Computed values

We ran PBEsol ΔSCF on r2SCAN+rVV10 geometries on a Fe atom (in C4FeO4; bonded to 4 C, and to 3 Cu of the surface) of reacted Fe(CO)5 (split into C4FeO4 (on Cu) and CO (on Cu)) on bare Cu(111) (coverage 1.14 per nm²) (remark: not checked against measurements; other products may be lower; less sure for a transition metal in a compound) and found that its Fe 2p3/2 CLS relative to Fe coordinated to 5 C in an isolated Fe(CO)5 molecule, with the pre-adsorption surface work function added is -3.27 eV.